monoclinic Sc8Se3S4 in C2/m, No. 12 by r2SCAN => shear modulus 47 GPa, Young's modulus E 119 GPa
Ti2FeNi13Zn8Ga2Al4 in Amm2 by r2SCAN => shear modulus 49 GPa, Young's modulus E 132 GPa
monoclinic V2W3O14 in Cm, No. 8 by DD-RSH-CAM with spin-orbit coupling => calculated DD-RSH-CAM E_g(min. direct) − E_g(fundamental) 0.01 eV
orthorhombic Ni31MnO32 in Pmmm, No. 47 by r²SCAN+U => shear modulus 106 GPa, Young's modulus E 273 GPa
rhombohedral Mg4Zn7O11 in R-3m, No. 166 by HSE06 => calculated band-gap energy 3.83 eV
(130) tetragonal Ti5O4 surface in I4/m, No. 87 by RPBE (remark: on (130), with the saddle 1.62 eV below the gas) => RPBE energy barrier for dissociative chemisorption of N2(g) 0.00 eV
NaMo3N4 in P-3m1 by r2SCAN => K_0 238 GPa
(01-15) rhombohedral ordered MgTe0.8Se0.2 surface in R3m, No. 160 by r²SCAN+rVV10 => γ_surf 0.55 J m-2
rhombohedral SrTi4(AsO4)6 in R-3, No. 148 by r2SCAN => shear modulus 44 GPa, Young's modulus E 106 GPa
Y2Se3 in C2/m by r2SCAN => magnetic moment per atom 0.00 μ_B/atom
monoclinic NaLiSr8Si2S8 in C2, No. 5 by r²SCANh => magnetic moment per atom 0.00 μ_B/atom
Bi3SbS6 in P21/m by G0W0 with spin-orbit coupling => calculated band-gap energy 1.16 eV
rhombohedral Gd2VO2Se2 in R-3m, No. 166 by r2SCAN => magnetic moment per atom 0.00 μ_B/atom
Sc6B8NF in R3m by r2SCAN => E_form -1.27 eV per atom
monoclinic Ba5Ru8O24(O2)2 in C2/m, No. 12 by r2SCAN => V/N 15.3 Å3/atom
(10-11) trigonal Li7MgBi surface in P3m1, No. 156 by r²SCAN+rVV10 => γ_surf 0.63 J m-2
orthorhombic Sr2TaN3 in Cmc21, No. 36 by r2SCAN => magnetic moment per atom 0.00 μ_B/atom
rhombohedral ordered MgSe1.5S0.5 in R-3, No. 148, H interstitial by the study of a defect (r²SCAN, against HSE06's band edges) => formation energy of the defect with the Fermi level at mid-gap, under growth conditions that favour it 1.22 eV
tetragonal Si3C5 in I-42m, No. 121 by r2SCAN => V/N 9.1 Å3/atom
orthorhombic Cs2Zn3S4 in Ibam, No. 72, P-on-S substitution by the study of a defect (r²SCAN, against HSE06's band edges) => formation energy of the defect with the Fermi level at mid-gap, under growth conditions that favour it 0.75 eV
LiReO4 in P-1 by r2SCAN => ⟨γ⟩_Wulff 0.16 J m-2, percentage area of the main crystallographic form in the equilibrium habit 29 %, flatness of the equilibrium crystal shape 1.13, elongation of the Wulff shape 1.33, ECS sphericity 0.85, formation energy of a 5 nm nanoparticle -1.976 eV per atom
monoclinic Cs3RbPtTe in P21/m, No. 11 by r²SCAN+rVV10 => mass per unit volume 5.23 g/cm³, E_coh per atom 2.63 eV per atom
Na2Y2Hg3 in I4/mmm by r²SCAN+rVV10 => K_0 19 GPa
orthorhombic Hf2Pd4Pt9 in Cmmm, No. 65 by r2SCAN => mass per unit volume 17.94 g/cm³, E_hull (compound itself excluded from the hull) 6 meV atom⁻¹, E_coh per atom 5.98 eV per atom, density of states at the Fermi energy 0.99 per eV per atom